Simulation summary

Compound	Symmetry	System	Method	Remark	Result
gaseous dmp	-	name: 3-dimethylaminopropyl radical	binary-encounter-Bethe (BEB) theory on Hartree-Fock orbitals with an ωB97M-V threshold	not checked against measurements	electron-impact total ionization cross section (TICS) at 8 eV 0.00278 Å²; electron-impact total ionization cross section (TICS) at 10 eV 0.262 Å²; electron-impact total ionization cross section (TICS) at 12 eV 0.717 Å²; electron-impact total ionization cross section (TICS) at 15 eV 1.78 Å²; electron-impact total ionization cross section (TICS) at 20 eV 4.95 Å²; electron-impact total ionization cross section (TICS) at 30 eV 10.0 Å²
gaseous Cu(acac)(SMe2)	-	name: (acetylacetonato)(dimethyl sulfide)copper	ωB97X-D3(BJ)	-	min. Cu-O distance (centre to ligand) 1.973 angstrom; largest Cu–O separation between centre and ligand 1.978 angstrom; copper–sulfur distance 2.170 angstrom; angle O-Cu-O 97 °; smallest oxygen–copper–sulfur angle 131 °; widest O–Cu–S angle 132 °
single W atom on freestanding 1H-MoSe2 monolayer with an Se divacancy formed by removing the top and bottom Se atoms of one column	-	-	HSE06+rVV10 on r2SCAN+rVV10 geometries	the same calculation in r2SCAN+rVV10 missed its lab check	binding energy at the most stable site, relative to the free atom (positive = bound) 5.78 eV; energy of the transition state for crossing the sheet, with the free atom as zero -3.50 eV; energy at the most stable site relative to an adatom on the pristine sheet -4.21 eV; energy relative to an adatom on the pristine sheet at the transition state for passing through -1.94 eV
initially bare Pt(111), after adsorbing 11.2 H per nm²	-	0.80 nm² cell	r2SCAN+rVV10	r2SCAN+rVV10's magnetism here may be an artefact; this method missed its lab check on level shifts	surface work function 5.37 eV; work-function difference, modified minus unmodified surface -0.43 eV
reaction Mo(N(CH3)2)* → Mo(CH3NCH2)* + H* on Mo(111)	-	-	harmonic transition-state theory on rev-vdW-DF2	this method missed its lab check on barriers; the barrier may be too low, as DFT didn't follow the whole path	log10 k_f(200 °C) in s⁻¹ 8.1; log10 k_f(300 °C) in s⁻¹ 8.9; log10 k_f(400 °C) in s⁻¹ 9.5; base-10 logarithm of the per-site reverse rate constant in s⁻¹ at 300 °C and unit coverages 7.5
LuCuAs2	P4/nmm	r2SCAN structure	LAK + Boltzmann transport with a constant mean free path	the same calculation in r2SCAN missed its lab check; the mean Hall coefficient's sign depends on the scattering that is assumed; so anisotropic that a polycrystal's value can lie far from the mean	ordinary Hall coefficient R_0 at 295 K in a weak field parallel to a (negative for electron-like carriers) -1.03 ×10⁻¹⁰ m³/C; ordinary Hall coefficient R_0 in the low-field limit (T = 295 K, H ∥ c, negative for electrons) 2.27 ×10⁻¹⁰ m³/C; low-field ordinary Hall constant at 295 K, averaged over field directions (positive if hole-like) 0.067 ×10⁻¹⁰ m³/C
Ag	Fm-3m	cleavage fracture on (100) planes, cut across the 2.05 Å interlayer gap	r2SCAN	-	bonds cut per unit area of the cleavage plane 47.5 per nm²; elastic stiffness C′_33 (x′_3 along the plane normal) 122 GPa
amorphous SiO2 with 4.1 OH per 100 Å² of surface	-	reaction O-H* + SiH(NMe2)3 → O-SiH(NMe2)2* + HNMe2 (SiH(NMe2)3 = tris(dimethylamino)silane), surface cell area 1.45 nm², p = 10 Pa	transition-state theory on r2SCAN+rVV10	this method missed its lab check on sticking probabilities; one patch of a glass that a learned potential made; the slab has a lower form	log10 of the net rate per site in s⁻¹ at 150 °C, ignoring competing reactions 2.6; log10 of the net rate per site in s⁻¹ at 250 °C, ignoring competing reactions 1.5; log10 of the net rate per site in s⁻¹ at 350 °C, ignoring competing reactions 0.7; log10 of the net rate per site in s⁻¹ at 450 °C, ignoring competing reactions 0.2
Mo(PF3)2(ads) → Mo(PF3)(ads) + PF3(ads) on hexagonal MoSi2(10-11) (Si termination)	-	-	harmonic transition-state theory on RPBE//rev-vdW-DF2	only an estimate, as no saddle converged	log10 k_f(200 °C) in s⁻¹ -0.8; log10 k_f(300 °C) in s⁻¹ 1.7; log10 k_f(400 °C) in s⁻¹ 3.5; base-10 logarithm of the per-site reverse rate constant in s⁻¹ at 300 °C and unit coverages 6.3
gas-phase reaction AlH3(NEtMe2) → AlH(NEtMe2) + H2	-	-	transition-state theory on CCSD(T)//PBE0-D3(BJ)	not checked against measurements	log10 k∞ (s⁻¹) at 200 °C -16.7; log10 k∞ (s⁻¹) at 300 °C -11.4; log10 k∞ (s⁻¹) at 400 °C -7.7
ligand exchange in water ([Co(C2H3O2)(H2O)5]⁺ + C2H3O2⁻ ⇄ [Co(C2H3O2)2(H2O)4] + H2O)	-	ligand, in any protonation state: acetate	r2SCAN-D4/SMD//B3LYP-D4 with 12 explicit outer waters	the same calculation in ωB97M-V/SMD missed its lab check; the method's mean absolute error on like measurements is 1.9 log units	base-10 logarithm of the binding constant K at 25 °C 2.3
Au3In2	P-3m1	r2SCAN structure	LAK	the lattice has imaginary phonons at 295 K in one or more functionals	ballistic conductance per unit area across the (0001) plane 0.461 ×10¹⁵ S/m²; ballistic conductance per unit area across the (10-10) plane 0.583 ×10¹⁵ S/m²; ballistic conductance per unit area across the (11-20) plane 0.565 ×10¹⁵ S/m²; ballistic conductance per unit area across the (10-11) plane 0.565 ×10¹⁵ S/m²